Simulation summary

compound; system; theory; remark; solution energy (taking up rock-salt MgO and giving off monoclinic HfO2) [eV per Mg]; absolute difference in vacuum-level step between the doped and undoped films [eV]
a free-standing (101) film of 6 cation layers cut from tetragonal (P42/nmc) HfO2; indexed on a 3.6 × 3.6 × 5.2 Å cell, bare, doped with 1 Mg for Hf and 1 O vacancy per 45 Å² cell, dopants in the middle layers; r²SCAN+rVV10; "not checked against measurements; includes the doped film's leaving its phase"; 0.059; 0.14